Calculated properties

Task: estimate the HSE06 result for LiCu$_2$Rh$_3$S$_6$ in R$\bar{3}$.
Answer: E$_{form}$ -0.66 eV atom⁻¹

Task: estimate the r2SCAN result for PtZnC$_4$N$_4$ in P4$_2$/mcm.
Answer: E$_{form}$ 0.05 eV atom⁻¹

Q: What does TM give for LaAu2ZnAl2 in P-3m1?
A: The E$_{form}$ is -0.49 eV atom⁻¹.

Task: estimate the BEEF-vdW result for MoPt3 in P4/mmm.
Answer: E$_{form}$ -0.25 eV atom⁻¹

Task: estimate the MACE-MPA-0+D3(BJ) (machine-learned potential) result for InGa$_4$As$_2$Sb$_3$ in Imm2.
Answer: E$_{form}$ -0.15 eV atom⁻¹

Task: estimate the r2SCAN result for RuRhGa$_2$ in P4/mmm.
Answer: E$_{form}$ -0.58 eV atom⁻¹

Q: What does HSE06 give for Zr2NbIn in P4/mmm (remark: doubtful: it includes the strain energy of another functional's geometry)?
A: The E$_{form}$ is -0.20 eV atom⁻¹.

Task: estimate the HSE06 result for RuPb2 in I4/mcm.
Answer: E$_{form}$ 0.19 eV atom⁻¹

Q: What does r²SCAN+rVV10 give for HfZr$_3$Ga$_4$Sb$_4$ in I4mm?
A: The E$_{form}$ is -0.49 eV atom⁻¹.

Task: estimate the AM05 result for Ba$_2$LaNbO$_6$ in C2/m.
Answer: E$_{form}$ -3.20 eV atom⁻¹

Task: estimate the MACE-MPA-0 (machine-learned potential) result for cadmium aluminum selenide (CdAl$_2$Se$_4$) in Cccm.
Answer: E$_{form}$ -0.67 eV atom⁻¹

Task: estimate the r2SCAN result for BaTiAs$_2$O$_8$ in P$\bar{3}$.
Answer: E$_{form}$ -2.31 eV atom⁻¹

Q: What does r²SCAN+SOC give for W$_2$MoSi$_6$ in Fmmm?
A: The E$_{form}$ is -0.35 eV atom⁻¹.

Task: estimate the PET-OMAD-S (machine-learned potential) result for Hf$_3$MoRu$_2$ in P4/mmm.
Answer: E$_{form}$ -0.51 eV atom⁻¹

Task: estimate the PET-OMat-S+D3(BJ) (machine-learned potential) result for SrZnGeS$_4$ in I$\bar{4}$.
Answer: E$_{form}$ -1.12 eV atom⁻¹

Q: What does MACE-MPA-0 (machine-learned potential) give for stannic sulfide (SnS$_2$) in Pbcn?
A: The E$_{form}$ is -0.19 eV atom⁻¹.
Measurements on SnS2 (P-3m1) find a formation enthalpy of -167 kJ/mol (298 K).

Q: What does r2SCAN give for InBAl$_2$Sb$_4$ in I$\bar{4}$?
A: The E$_{form}$ is -0.02 eV atom⁻¹.

Q: What does r2SCAN give for zirconium monogermanide (ZrGe) in P6$_3$/mmc?
A: The E$_{form}$ is -0.84 eV atom⁻¹.

Task: estimate the PBEsol result for NaNbS$_2$ in P$\bar{6}$m2.
Answer: E$_{form}$ -1.32 eV atom⁻¹

Q: What does PET-OMat-S (machine-learned potential) give for Cd$_3$Zn$_4$Se$_7$ in R3?
A: The E$_{form}$ is -0.67 eV atom⁻¹.

Task: estimate the r²SCAN+D3(BJ) result for KAg$_2$InCl$_6$ in R$\bar{3}$ (remark: doubtful: it includes the strain energy of another functional's geometry).
Answer: E$_{form}$ -1.30 eV atom⁻¹

Task: estimate the MACE-MPA-0 (machine-learned potential) result for CrIn$_4$ in Im$\bar{3}$m.
Answer: E$_{form}$ 0.18 eV atom⁻¹

Q: What does HSE06 give for Cs$_4$KF$_5$ in I4 (remark: doubtful: it includes the strain energy of another functional's geometry)?
A: The E$_{form}$ is -2.70 eV atom⁻¹.

Q: What does OFR2 give for ZnAg$_2$TiS$_4$ in I$\bar{4}$?
A: The E$_{form}$ is -0.77 eV atom⁻¹.

Task: estimate the OFR2 result for Pd2GeSi in Pmc21.
Answer: E$_{form}$ -0.47 eV atom⁻¹

Q: What does MS-B86bl give for Ag2BC2 in I4/mmm?
A: The E$_{form}$ is 1.18 eV atom⁻¹.

Task: estimate the LDA result for Fe$_2$AsPTe$_2$ in P$\bar{1}$ (remark: doubtful: it includes the strain energy of another functional's geometry).
Answer: E$_{form}$ -0.47 eV atom⁻¹

Task: estimate the PET-OMat-S (machine-learned potential) result for Cu2PbSeTe2 in Cmc21.
Answer: E$_{form}$ -0.15 eV atom⁻¹

Task: estimate the BEEF-vdW result for Cu2SnGaP4 in I-4, no. 82.
Answer: E$_{form}$ -0.01 eV atom⁻¹

Q: What does PBEsol give for half-Heusler LiAlSn?
A: The E$_{form}$ is -0.20 eV atom⁻¹.

Q: What does SCAN give for VWO5 in Amm2 (remark: doubtful: it includes the strain energy of another functional's geometry)?
A: The E$_{form}$ is -2.34 eV atom⁻¹.

Q: What does rVV10 give for Hf$_2$ZrSnS$_8$ in C2/m?
A: The E$_{form}$ is -1.35 eV atom⁻¹.